First-principles data

klockmannite CuSe (space group No. 194), +0.8% [0001] uniaxial strain by GGA-PBEsol → average transverse strain -0.106 %
ZnMgO<sub>2</sub> (space group No. 123), -0.8% [110] uniaxial strain by GGA-PBE → average transverse strain 0.265 %
SbB<sub>7</sub>N<sub>8</sub> (space group No. 8), +0.75% [010] uniaxial strain by PBE+D3(BJ) (remark: doubtful: the k-mesh, or the interpolation on it, may be too coarse) → average transverse strain -0.180 %
SnMoS4 (space group P-6m2), +4.5% uniaxial strain along [0001] by PBE+D3(BJ) → average transverse strain -0.114 %
ZnCdS<sub>2</sub> (space group No. 156), +3% [11-20] uniaxial strain by GGA-PBE → average transverse strain -0.940 %
AlTlF<sub>4</sub> (space group No. 123), +3% [001] uniaxial strain by GGA-PBEsol → average transverse strain -0.424 %
AlInSb<sub>2</sub> (space group No. 115), +0.8% [001] uniaxial strain by GGA-PBEsol → average transverse strain -0.270 %
Ba2ZrPbO6 (space group P4/mmm), -2% uniaxial strain along [110] by GGA-PBEsol → average transverse strain 0.550 %
WMoN<sub>2</sub> (space group No. 164), -1.2% [0001] uniaxial strain by GGA-PBE → average transverse strain 0.367 %
alpha-B, -0.75% [1-100] uniaxial strain by r²SCAN → average transverse strain 0.117 %
CoSrNO<sub>2</sub> (space group No. 123), +0.8% [110] uniaxial strain by GGA-PBEsol → average transverse strain -0.150 %
Ni<sub>3</sub>Co (space group No. 166), -0.5% [0001] uniaxial strain by GGA-PBEsol → average transverse strain 0.105 %